crystal, symmetry, method, remark, effective mass of electrons [m_e]
Pb2SSe, C2/m, HSE12s, doubtful, 0.15
BiO8Sr3V, R3m, DFT-PBEsol, -, 0.33
AuH2Na, R-3m, DFT-r2SCAN, -, 0.27
Ac4N2O3, C2/m, DFT-r2SCAN, -, 0.52
O3SbSc, R3m, DFT-PBEsol, -, 0.59
BiGaTe3, Cmc21, optB88-vdW, doubtful, 0.29
Ag2CdSiSeTe3, Cm, TASK, -, 0.15
AsCdInS, R3m, DFT-r2SCAN, -, 0.06
Al4AsP2Sb, Amm2, DFT-PBEsol, -, 0.28
BaSrAsBr, R3m, LAK, doubtful, 0.31
In2GaBP3Sb, Amm2, DFT-r2SCAN, doubtful, 0.21
Li2Sr2PAs, P-6m2, HLE16, -, 0.50
K2NaO4Sb, I-4, r²SCAN+D3(BJ), -, 0.49
AlB2Ga2Sb5, Cm, r²SCAN+D3(BJ), -, 0.30
MgO8S2Sr, P-3m1, LMBJ, doubtful, 1.11
Mg4S3Se2Sn, Imm2, HISS, -, 0.34
Be5MgS2Te4, P3m1, DFT-PBEsol, -, 0.40
CaGa2O7P2, R32, OFR2, -, 1.02
B2CSe, I-42d, DFT (LDA), -, 0.32
IrNaS2, P-3m1, DFT-HSE06, -, 0.39
AgAl2Se3I, Cm, OFR2, -, 0.21
AlAs6GaIn4, P3m1, DFT-r2SCAN, doubtful: the gap is so narrow that the bands may be inverted, 0.03
HfN2OZr, I4mm, WC, doubtful, 0.31
PtSeSr2, P4/mmm, GLLB-SC, -, 0.26
Ag2BrF4Na3, Cm, DFT-PBEsol, -, 0.46
AsBr2ClZn3, Pm, DFT (LDA), -, 0.17
In4S4TeSe, C2/m, MGGAC, -, 0.80
SrCaO4, C2, DFT-PBEsol, -, 1.15
Al3BP3N, Pmm2, BEEF-vdW, -, 0.64
AgCdCl3, C2/m, DFT-PBEsol, -, 0.31
Au2O3SY2, Pm, DFT-PBEsol, -, 0.74
LuZnPO, R-3m, TASK, doubtful, 0.39